Calculated properties

compound  space group  theory  bulk modulus [GPa]
AgRbSe  P4/nmm, No. 129  DFT (PBEsol)  27
ZrZn2O4  C2/m, No. 12  DFT (PBEsol)  112
MgBaOS  P63mc, No. 186  SevenNet-l3i5 (machine-learned potential)  49
Ir5Mn  Cmmm, No. 65  MACE-MPA-0 (machine-learned potential)  325